Computed values

Task: estimate the r2SCAN result for AlGa4LuLa2O12 [Ibca, no. 73].
Answer: crystallographic density Dx 6.56 g/cm³, signed distance to the hull of all other phases (positive above) 23 meV/atom and atomisation energy per atom 5.96 eV/atom

Task: estimate the r2SCAN+rVV10 result for Cd4MnTeSe4 [I-4].
Answer: crystallographic density Dx 5.47 g/cm³, signed distance to the hull of all other phases (positive above) 16 meV/atom and atomisation energy per atom 2.91 eV/atom

Q: What does r2SCAN give for Hf2CuGe2PS [P4/nmm]?
A: The magnetic moment is 0.00 μ_B/atom.

Q: What does r2SCAN give for NbZr6GdO16 [P1, no. 1]?
A: The formation energy per atom is -3.62 eV/atom.

Task: estimate the r2SCAN+U result for RhVO4 [P21].
Answer: volume 10.1 Å³/atom

Q: What does r2SCAN+U give for Li2VO3 [C2/m]?
A: The crystallographic density Dx is 3.66 g/cm³ and the signed distance to the hull of all other phases (positive above) is 30 meV/atom.

Q: What does r2SCAN+U give for Mn3Ni11O16 [C2/m, no. 12]?
A: The maximum magnetic moment on an individual atom is 4.17 μB, the spontaneous magnetization is 0.12 T and the ferromagnetic stabilization energy relative to the lowest competing magnetic order is -90 meV per magnetic atom.

Task: estimate the r2SCAN result for the (20-1) facet of Ir2Cr3KS8 [C2/m, no. 12] (remark: may be polar).
Answer: surface energy per unit area 0.66 J/m2

Task: estimate the r2SCAN result for HfZr3Fe6Al2 [R3m].
Answer: magnetic moment 0.00 μ_B/atom

Q: What does HSE06 (on a learned potential's structures, which DFT didn't relax again where its forces were small, with any size correction from that potential's own relaxations, and in HSE06's lattice) give for MnSnO4 [Cmmm]?
A: The 3D migration barrier of interstitial H (HSE06) is 1.67 eV.

Task: estimate the r2SCAN result for the (110) surface of RbIn31 [I4/mmm] (remark: perhaps lowered by a distortion).
Answer: surface energy per unit area 0.30 J/m2

Task: estimate the r2SCAN result for the (201) facet of ZrGa5ZnN7 [P21, no. 4].
Answer: surface energy per unit area 1.69 J/m2

In the lab, GeO2 (P42/mnm) shows a band gap of 4.6 eV (rutile).
Task: estimate the GW (G0W0 from r2SCAN) result for rutile GeO2 [P42/mnm] (start: r²SCAN).
Answer: calculated E_gap 4.50 eV

Task: estimate the a learned potential, on slabs that it relaxed and DFT didn't result for CdCu3Tl4F12 [Im-3, no. 204].
Answer: mean surface energy γ of the equilibrium morphology (slabs relaxed by ML force field, not by DFT) 0.48 J/m2, percentage area of the dominant form in the equilibrium habit, from slabs optimised with a machine-learned interatomic potential and not DFT 51 %, equilibrium morphology flatness from MLFF-optimised slabs without DFT re-optimisation 1, equilibrium morphology elongation (slabs optimised with an ML potential, not with DFT) 1 and Wulff particle sphericity Ψ (surface slabs relaxed by a machine-learning force field, not DFT) 0.93

Task: estimate the r2SCAN+rVV10 result for Ta4Se9 [P3m1, no. 156].
Answer: crystallographic density Dx 7.21 g/cm³, atomisation energy per atom 5.20 eV/atom and DOS(EF) 0.573 per eV per atom

Task: estimate the r2SCAN result for Sn2BaCs2O6 [I4/mmm, no. 139].
Answer: B0 54 GPa

Task: estimate the r2SCAN+rVV10 result for Ge3Si2 [P41212].
Answer: formation energy per atom 0.04 eV/atom

Q: What does G0W0 from r2SCAN (with r2SCAN's spin-orbit coupling added) give for VRb3OSe3 [Pnma, no. 62]?
A: The calculated G0W0+SOC direct band gap is 3.36 eV and the lowest direct bandgap relative to the fundamental bandgap (one-shot GW with spin-orbit interaction) is 0.06 eV.

Task: estimate the a learned potential, on a structure that the potential relaxed and DFT didn't result for ScNa3O3 [C2/m, no. 12].
Answer: equilibrium volume V0 from ML force field relaxation only (no DFT relaxation) 14.99 Å³/atom, formation energy from a machine-learning potential on its own relaxed structure without DFT relaxation -2.270 eV/atom and ML-potential decomposition energy (negative if stable, structure relaxed by the potential and not by DFT) 170 meV/atom

Task: estimate the r2SCAN result for the (10-1) facet of alpha-magnesium pyrovanadate.
Answer: surface energy per unit area 0.70 J/m2

Task: estimate the r2SCAN result for OsPb2O6 [P42/mnm, no. 136].
Answer: calculated E_gap 0.00 eV

Task: estimate the r2SCAN+rVV10 result for ZnIn2SnN4 [I-4].
Answer: volume 14.4 Å³/atom

Task: estimate the r2SCAN result for Cr2(CN2)3 [R-3c].
Answer: calculated E_gap 1.85 eV

Q: What does r2SCAN give for MoAgO3 [R-3c, no. 167]?
A: The crystallographic density Dx is 7.19 g/cm³, the signed distance to the hull of all other phases (positive above) is 142 meV/atom and the atomisation energy per atom is 4.92 eV/atom.